First-principles data

1. gaseous CBr2, name: dibromomethylene: ωB97M-V//ωB97X-D3(BJ) contribution of carbon 2p atomic orbitals to the molecular orbital holding the excess electron in the relaxed anion 75 %, contribution of bromine 4p atomic orbitals to the molecular orbital holding the excess electron in the relaxed anion 22 %, √⟨r²⟩ of the excess-electron orbital at the anion's equilibrium structure 1.6 Å
2. gaseous Ru(CO)3(PF3), name: tricarbonyl(trifluorophosphine)ruthenium: ωB97M-V//ωB97X-D3(BJ) contribution of carbon 2p atomic orbitals to the molecular orbital holding the excess electron in the relaxed anion 34 %, contribution of ruthenium 4d atomic orbitals to the molecular orbital holding the excess electron in the relaxed anion 21 %, contribution of oxygen 2p atomic orbitals to the molecular orbital holding the excess electron in the relaxed anion 16 %, contribution of carbon 2s atomic orbitals to the molecular orbital holding the excess electron in the relaxed anion 7 %, contribution of phosphorus 3p atomic orbitals to the molecular orbital holding the excess electron in the relaxed anion 6 %, contribution of ruthenium 5s atomic orbitals to the molecular orbital holding the excess electron in the relaxed anion 4 %
3. gaseous Pt(MeCp)Me2, name: dimethyl(methylcyclopentadienyl)platinum: ωB97M-V//ωB97X-D3(BJ) contribution of carbon 2p atomic orbitals to the molecular orbital holding the excess electron in the relaxed anion 46 %, contribution of platinum 5d atomic orbitals to the molecular orbital holding the excess electron in the relaxed anion 45 %, contribution of platinum 6s atomic orbitals to the molecular orbital holding the excess electron in the relaxed anion 5 %, √⟨r²⟩ of the excess-electron orbital at the anion's equilibrium structure 2.0 Å
4. gaseous TaCl4(acac), name: (acetylacetonato)tetrachlorotantalum: ωB97M-V//ωB97X-D3(BJ) contribution of carbon 2p atomic orbitals to the molecular orbital holding the excess electron in the relaxed anion 48 %, contribution of tantalum 5d atomic orbitals to the molecular orbital holding the excess electron in the relaxed anion 28 %, contribution of chlorine 3p atomic orbitals to the molecular orbital holding the excess electron in the relaxed anion 11 %, contribution of oxygen 2p atomic orbitals to the molecular orbital holding the excess electron in the relaxed anion 6 %, contribution of hydrogen 1s atomic orbitals to the molecular orbital holding the excess electron in the relaxed anion 5 %, √⟨r²⟩ of the excess-electron orbital at the anion's equilibrium structure 2.3 Å
5. gaseous Rh(allyl)(CO), name: (allyl)(carbonyl)rhodium: ωB97M-V//ωB97X-D3(BJ) contribution of carbon 2p atomic orbitals to the molecular orbital holding the excess electron in the relaxed anion 37 %, contribution of rhodium 5s atomic orbitals to the molecular orbital holding the excess electron in the relaxed anion 26 %, contribution of rhodium 4d atomic orbitals to the molecular orbital holding the excess electron in the relaxed anion 25 %, contribution of oxygen 2p atomic orbitals to the molecular orbital holding the excess electron in the relaxed anion 4 %, added-electron orbital character not attributable to occupied free-atom shells (geometry-optimized anion) 6 %, √⟨r²⟩ of the excess-electron orbital at the anion's equilibrium structure 2.1 Å
6. gaseous PhCHO, name: benzaldehyde: ωB97M-V//ωB97X-D3(BJ) contribution of carbon 2p atomic orbitals to the molecular orbital holding the excess electron in the relaxed anion 79 %, contribution of oxygen 2p atomic orbitals to the molecular orbital holding the excess electron in the relaxed anion 18 %, √⟨r²⟩ of the excess-electron orbital at the anion's equilibrium structure 2.3 Å
7. gaseous W(CO)5(NH3), name: amminepentacarbonyltungsten: ωB97M-V//ωB97X-D3(BJ) contribution of carbon 2p atomic orbitals to the molecular orbital holding the excess electron in the relaxed anion 49 %, contribution of oxygen 2p atomic orbitals to the molecular orbital holding the excess electron in the relaxed anion 20 %, contribution of nitrogen 2s atomic orbitals to the molecular orbital holding the excess electron in the relaxed anion 6 %, contribution of hydrogen 1s atomic orbitals to the molecular orbital holding the excess electron in the relaxed anion 6 %, contribution of tungsten 5d atomic orbitals to the molecular orbital holding the excess electron in the relaxed anion 5 %, added-electron orbital character not attributable to occupied free-atom shells (geometry-optimized anion) 12 %
8. gaseous C2F5, name: pentafluoroethyl radical: ωB97M-V//ωB97X-D3(BJ) contribution of carbon 2p atomic orbitals to the molecular orbital holding the excess electron in the relaxed anion 52 %, contribution of fluorine 2p atomic orbitals to the molecular orbital holding the excess electron in the relaxed anion 22 %, contribution of carbon 2s atomic orbitals to the molecular orbital holding the excess electron in the relaxed anion 20 %, added-electron orbital character not attributable to occupied free-atom shells (geometry-optimized anion) 6 %, √⟨r²⟩ of the excess-electron orbital at the anion's equilibrium structure 1.3 Å